DFT results

HSE06 on r²SCAN geometries run on amorphous InGaZnO4 of low density (5.53 g/cm³), In atom (bonded to 6 O at 2.03 to 2.42 Å), defect-free, quenched sample 4 (remark: such values missed their lab check, which had only other elements; a learned potential made the glass) finished: ¹¹⁵In quadrupole coupling C_Q (eQV_zz/h) = -202 MHz